Calculated properties

Calculations on gaseous Hf(EtCp)(NMe2)2 (name: bis(dimethylamido)(ethylcyclopentadienyl)hafnium) with ωB97X-D3(BJ) yield a stockholder (Hirshfeld) charge on Hf of 0.46 e, a Hirshfeld group charge of the ethyl-substituted Cp ligand of -0.08 e, a lowest Hirshfeld charge on a single dimethylamido ligand of -0.20 e, a maximum Hirshfeld group charge q(NMe2) of an individual dimethylamido ligand of -0.18 e, a Hirshfeld ρ_s(Hf) of 0.81 and a Hirshfeld spin population on the ethylcyclopentadienyl ligand of 0.14.